First-principles data

## PbMgF$_{6}$ (No. 148)
PBEsol+D3 results
min. optical phonon freq. at Γ (imag. as negative): 103.3 cm^-1

## ordered Al$_{0.75}$In$_{0.25}$Se (No. 221)
r2SCAN meta-GGA results
min. optical phonon freq. at Γ (imag. as negative): 42.06 cm^-1

## MgCaAsCl (No. 166), at 3 GPa
DFT-LDA results
min. optical phonon freq. at Γ (imag. as negative): 91.12 cm^-1

## LaFeCoP2 (I-4m2)
MACE-MPA-0 (machine-learned potential) results
min. optical phonon freq. at Γ (imag. as negative): 80.03 cm^-1